When the gas-phase reaction [Sn(NMe2)2]2 → 2 Sn(NMe2)2 is calculated with a collision-limit estimate on PBE0-D3(BJ) (remark: not checked against measurements), the log10 of the upper limit to the high-pressure-limit rate constant (s⁻¹) at 200 °C is 6.4, the log10 of the upper limit to the high-pressure-limit rate constant (s⁻¹) at 300 °C is 8.7 and the log10 of the upper limit to the high-pressure-limit rate constant (s⁻¹) at 400 °C is 10.4. We ran a collision-limit estimate on r2SCAN-D4//PBE0-D3(BJ) on the gas-phase reaction HfCl4(NHMe2) → HfCl4 + HNMe2 (remark: not checked against measurements) and found that its log10 of the upper limit to the high-pressure-limit rate constant (s⁻¹) at 200 °C is 7.1, its log10 of the upper limit to the high-pressure-limit rate constant (s⁻¹) at 300 °C is 9.0 and its log10 of the upper limit to the high-pressure-limit rate constant (s⁻¹) at 400 °C is 10.4.